DFT results

We ran PBE on a Mo atom occupying a Ti lattice site (MoTi) (next to 2 C and 4 N) in Ti₅CN₄ in I4/m (1 out of 15) and found that its substitution energy E_sub is 2.6 eV. We ran r2SCAN on S substituting for Br in Cs2ClBr in R-3m (1 in 7) (remark: doubtful: it includes the strain energy of another functional's geometry) and found that its substitution energy E_sub is 3.3 eV.